Simulation summary

Q: What does PET-OMAD-S (machine-learned potential) give for SnIn4Sb2Se (Aem2)?
A: The G_Hill is 15.69 GPa, the polycrystalline Young's modulus (Hill) is 41.66 GPa, the highest Γ-point phonon frequency of the simulation cell is 190.0 cm^-1, the energy relative to the I-42m ordering is 8.454 meV per atom, the Poisson's ratio (Hill) is 0.327 and the longitudinal wave speed cL in a polycrystal is 3.311 km/s.

Q: What does MACE-MPA-0 (machine-learned potential) give for Mn4TaHf3 (P4/mmm)?
A: The G_Hill is 88.81 GPa, the polycrystalline Young's modulus (Hill) is 224.9 GPa, the elastic stiffness c11 is 300.2 GPa, the elastic stiffness c12 is 91.65 GPa, the elastic stiffness c13 is 93.10 GPa and the elastic stiffness c33 is 286.7 GPa.